DFT results

K2BaS12O12 in P2/c; hybrid DFT (HSE06); theoretical Eg^dir: 3.99 eV; theoretical band gap with SOC: 3.95 eV